First-principles data

Crystal & Symmetry & Functional & Result & experiment \\
\hline
rhombohedral PdBa$_{2}$Li & #160 & r2SCAN+rVV10 & volumetric mass density 4.35 g cm⁻³; energy relative to the most stable decomposition products 34 meV atom⁻¹; E$_{coh}$ per atom 2.91 eV per atom; electronic density of states at the Fermi level N(E$_{F}$) 0.97 per eV per atom & - \\
SnV$_{2}$C MAX phase & #194 & r²SCAN & volumetric mass density 7.14 g cm⁻³; energy relative to the most stable decomposition products 44 meV atom⁻¹; E$_{coh}$ per atom 5.44 eV per atom; electronic density of states at the Fermi level N(E$_{F}$) 0.56 per eV per atom & - \\
monoclinic La$_{2}$O$_{6}$S & #15 & r²SCAN & volumetric mass density 5.44 g cm⁻³; energy relative to the most stable decomposition products -121 meV atom⁻¹; E$_{coh}$ per atom 6.05 eV per atom & density 5.56 g/cm³ (directly measured density, not X-ray) \\
rhombohedral Bi$_{3}$Se$_{4}$ & #166 & optB88-vdW & volumetric mass density 7.52 g cm⁻³; energy relative to the most stable decomposition products 54 meV atom⁻¹; electronic density of states at the Fermi level N(E$_{F}$) 0.38 per eV per atom & - \\